Simulation summary

We ran ωB97M-V/SMD//B3LYP-D4 with no outer waters on C10H15N2O8⁻ in aqueous solution (singlet, protonated at amine N ×2 and carboxyl O; ligand, in any protonation state: ethylenediaminetetraacetate) and found that its HOMO level is -9.918 eV, its orbital energy of the possibly diffuse LUMO is 0.870 eV, its implicit-solvent free energy of solvation is -510.2 kJ/mol and its dipole moment about the center of mass is 27.98 D. When aqueous [Si(C2O4)(OH)3]⁻ (trigonal bipyramidal, singlet, ligand bound by 2 carboxyl O; ligand, in any protonation state: oxalate) is calculated with ωB97M-V/SMD//B3LYP-D4 with no outer waters, the HOMO level is -10.278 eV, the orbital energy of the possibly diffuse LUMO is 0.764 eV, the implicit-solvent free energy of solvation is -255.7 kJ/mol and the dipole moment about the center of mass is 8.38 D.